Calculated properties

We ran r2SCAN on 1T-CrSe₂ and found that its density is 5.57 g cm⁻³, its cohesion energy is 3.49 eV/atom and its density of states at the Fermi level is 0.509 per eV per atom.
We ran optB86b-vdW on TiTe₃ [P2₁/m] and found that its density is 6.66 g cm⁻³, its decomposition energy ΔEd (compound minus competing phases) is 24 meV per atom and its density of states at the Fermi level is 0.39 per eV per atom.
When LaRhIn [P6̄2m] is calculated with r2SCAN, the density is 8.49 g cm⁻³, the decomposition energy ΔEd (compound minus competing phases) is 14 meV per atom, the cohesion energy is 4.73 eV/atom and the density of states at the Fermi level is 0.77 per eV per atom.
When CaLaCrVO₆ [Pc] is calculated with r²SCAN+U, the density is 5.55 g cm⁻³ and the decomposition energy ΔEd (compound minus competing phases) is 11 meV per atom.
We ran r2SCAN on ScAu₂ [I4/mmm] and found that its density is 13.27 g cm⁻³, its decomposition energy ΔEd (compound minus competing phases) is -94 meV per atom, its cohesion energy is 4.50 eV/atom and its density of states at the Fermi level is 0.34 per eV per atom.
When Sc₂Ir [Fd3̄m] is calculated with r2SCAN, the density is 8.12 g cm⁻³, the decomposition energy ΔEd (compound minus competing phases) is 50 meV per atom, the cohesion energy is 5.85 eV/atom and the density of states at the Fermi level is 1.07 per eV per atom.
We ran r2SCAN on V₂FeB₂ [P4/mbm] and found that its density is 6.36 g cm⁻³, its decomposition energy ΔEd (compound minus competing phases) is 49 meV per atom, its cohesion energy is 5.94 eV/atom and its density of states at the Fermi level is 0.40 per eV per atom.
We ran r2SCAN on Hf₂Ge [I4/mcm] and found that its density is 12.39 g cm⁻³, its decomposition energy ΔEd (compound minus competing phases) is -55 meV per atom, its cohesion energy is 6.25 eV/atom and its density of states at the Fermi level is 0.37 per eV per atom.